Simulation summary

[r²SCAN] ordered AlAs₀.₅Sb₀.₅ (space group P3m1), (11-20) slab, 8.3 Å thick film: ionization energy = 5.36 eV
[rev-vdW-DF2+U] GdCr₂Si₂ (gadolinium chromium silicide) (space group I4/mmm), (100) slab, 7.6 Å thick film (remark: doubtful): workfunction = 4.47 eV
[GGA-PBEsol] Pd₈As₂P (space group C2/m), (100) slab, 20.2 Å thick film: electronic density of states near the Fermi level (within about 0.2 eV) = 0.419 states/eV per atom
[LAK] intermetallic TaNbGa (space group Fmm2): electronic density of states near the Fermi level (within about 0.4 eV) = 0.761 states/eV per atom
[r2SCAN+D3(BJ)] Ga₃AlNAs₃ (space group Pmm2), Ti_{Ga} (site 3 of 3), site fraction 1/12: ΔE_sub = -1.70 eV
[BEEF-vdW] intermetallic MnPtCuAl, (110)-oriented slab, approximately 11 Å thick, with In on the outermost Al sites: electronic density of states near the Fermi level (within about 0.2 eV) = 0.466 states/eV per atom, degree of spin polarisation around EF = -18.60 %, highest spin magnetic moment among all atomic sites = 3.825 μ_B
[SCAN+rVV10] NbW₂Ge₂Si₄ (space group I4mm), (110) slab, 9.2 Å thick film (remark: doubtful: it includes the strain energy of another functional's geometry): E_surf = 2.45 J m-2
[rev-vdW-DF2] intermetallic Sc₃Ru₂Ga (space group P4/mmm): calculated electronic band gap = 0.00 eV
[r²SCAN] intermetallic BaPtZnIn (space group R3m), (11-20) slab, 9.0 Å thick film: E_surf = 0.73 J m-2
[GGA-PBEsol] Ba₂C₂Br (space group C2/c): formation energy per atom = -0.74 eV per atom
[r²SCAN] intermetallic Pt₂Ni₂Cu₂Al₉ (space group P3m1): electronic density of states near the Fermi level (within about 0.4 eV) = 0.203 states/eV per atom
[HSE] Cs₂PtH₄ (cesium platinum hydride) (space group P4₂/mnm): a = 6.203 Å, c = 8.887 Å, ρ_calc = 4.515 g/cm^3, mean nearest-neighbour distance = 2.081 Å, minimum nearest-neighbour distance = 1.651 Å
[r2SCAN+D3(BJ)] SbNbSe₄ (space group C2/m): formation energy per atom = -0.58 eV per atom
[HSE] Zr₃MoRu₂Si₃ (zirconium molybdenum ruthenium silicide) (space group Cm), neutral Si_{Ru}, 27-atom supercell: electronic density of states near the Fermi level (within about 0.4 eV) = 0.270 states/eV per atom
[GGA-PBEsol] intermetallic MnFePtNi₃ (space group P4mm) (remark: without LO-TO splitting): highest phonon wavenumber at q = 0 (without LO–TO splitting) = 282 cm-1
[HISS] AlSnS2 (space group R-3m), (11-20) surface, 8.6 Å film: calculated electronic band gap = 0.00 eV
[r²SCAN] intermetallic Ti₃MoNi₂ (space group P4/mmm), (110) slab, 8.7 Å thick film: workfunction = 4.31 eV
[GGA-PBEsol] MoP (molybdenum phosphide) (space group P3m1), Au_{Mo}, site fraction 1/18 (remark: doubtful): ΔE_sub = 3.58 eV
[HSE] intermetallic Fe₃Pt (space group P6₃/mmc) (remark: doubtful: it includes the strain energy of another functional's geometry): formation energy per atom = -0.27 eV per atom
[r2SCAN+D4] MgHgZn2Se2S2 (space group Cm): cell volume per atom = 23.2 Å³ per atom
[HSE] NaCrSe₂ (sodium chromium selenide) (space group R3m), (11-20) slab, 5.6 Å thick film: magnetization M = 0.75 μB/atom
[r2SCAN+rVV10] NbCr2Se5S (space group Cm): ρ_calc = 5.537 g/cm^3, mean nearest-neighbour distance = 2.465 Å, a = 13.25 Å, b = 3.515 Å, c = 8.377 Å, interaxial angle β in the conventional cell = 106.5 °
[WC] intermetallic SrIn₅ (space group Cmmm): electronic density of states near the Fermi level (within about 0.2 eV) = 0.394 states/eV per atom
[r²SCAN] ilmenite-type ZnSnO3 (space group R-3), Ag substituting for Sn, 1 in 8: ΔE_sub = 6.57 eV